Calculated properties

Q: What does r2SCAN+rVV10 give for Fm-3m HfO2(110), distorted by relaxation, on I4/mmm WSi2(101) (remark: this method missed its lab check)?
A: The electronic permittivity of the film along the normal is 4.91.

Q: What does r2SCAN+rVV10 with HSE06 band edges give for P4mm PbTiO3(210) on P63/mmc LiO(10-10)?
A: The valence offset (film less substrate) is 1.03 eV and the conduction offset (film less substrate) is -0.47 eV.

Q: What does DFT (r2SCAN) give for substitutional Sc on the Ga or In site at the In0.5Ga0.5As/InP(001) heterointerface (1.43×10¹⁴ per cm²)?
A: The energy relative to the main interface site (in place of In, in the interior of InP) is 0.01 eV, the energy relative to the main interface site (in place of In, in the seventh atomic layer of InP) is 0.01 eV, the energy relative to the main interface site (in place of In, in the third atomic layer of InP) is 0.00 eV, the energy relative to the main interface site (in place of In, in the first atomic layer of InP) is 0.10 eV, the energy relative to the main interface site (in place of In, in the interior of In0.5Ga0.5As) is 0.32 eV and the energy relative to the main interface site (in place of Ga, in the interior of In0.5Ga0.5As) is 0.17 eV.

Q: What does r2SCAN with HSE06 band edges give for the interface between largely disordered AlPt and ZrO2 (remark: a learned potential made the glass; doubtful)?
A: The hole barrier is 3.846 eV.

Q: What does DFT (r2SCAN) give for Hf on AlP(001)?
A: The interface energy is -0.08 J/m².

Task: estimate the HSE06 with r2SCAN's spin-orbit shift result for ZrNI on MoSi2N4.
Answer: theoretical lower sheet's gap 2.396 eV and theoretical upper sheet's gap 1.168 eV

Task: estimate the DFT (r2SCAN) result for the AlSb(001)–NiAs2 interface.
Answer: interface energy 0.78 J/m²

Q: What does r2SCAN+rVV10 give for CaMg2Sb2(0001) (P-3m1) deposited on SrH2(100) (Pnma)?
A: The work of separation is 0.93 J/m², the shortest distance across is 1.88 Å and the interface dipole is -0.02 eV.

Task: estimate the DFT (r2SCAN) result for the CdS(10-10)–Ni3Sn4 interface.
Answer: interface energy 0.82 J/m²

Task: estimate the r2SCAN+rVV10 result for KTbS2(10-14) (R-3m) deposited on TlBiS2(10-14) (R-3m).
Answer: work of separation 0.93 J/m², shortest distance across 2.76 Å and interface dipole -0.49 eV

Q: What does DFT (r2SCAN) give for CoSi on Si(110)?
A: The interface energy is 1.64 J/m².

Task: estimate the r2SCAN+rVV10 with HSE06 band edges result for SnS2 monolayer supported on graphite (remark: this method failed a lab check: a barrier's change between two contacts, against spectra).
Answer: electron barrier 0.259 eV and hole barrier 2.205 eV